the (100) tetragonal LaIrSbO surface [P4/nmm, #129] (6.3 Å film) was studied in vdW-DF-C09, where its vacuum work function equals 3.27 eV.